{"compound": "near-interfacial (V_O + H) defect in the a-Al2O3/bixbyite In2O3(001) heterostructure", "system": "depth in a-Al2O3 = 5.2 Å, relative to interface 1", "method": "HSE06", "remark": "one site in one model; one charge is only metastable; the passivant doesn't stay bonded at the defect; includes a wider rearrangement of the stack; this method missed its lab check", "transition level above valence band of bixbyite In2O3 (+3/+2) [eV]": 6.09, "transition level above valence band of bixbyite In2O3 (+3/+1) [eV]": 3.66}